When CH<sub>3</sub>CH<sub>2</sub>CH<sub>2</sub>CH<sub>3</sub>(ads) → CH<sub>3</sub>CH<sub>2</sub>CH<sub>2</sub>CH<sub>2</sub>(ads) + H(ads) on the Mo(110) surface is calculated with r²SCAN+rVV10//rev-vdW-DF2 (remark: the same calculation in rev-vdW-DF2 missed its lab check), the activation energy from the adsorbed reactant is 0.70 eV and the E<sub>a</sub>,app (from the gas-phase reactant) is 0.10 eV.
When the elementary step AlFI<sub>2</sub>* → AlI<sub>2</sub>* + F* at the Al/Co-terminated (110) surface of CoAl is calculated with optB88-vdW//rev-vdW-DF2 (remark: the same calculation in rev-vdW-DF2 missed its lab check; an adsorbate has partly split; the barrier may be too low, as DFT didn't follow the whole path), the activation energy from the adsorbed reactant is 1.76 eV.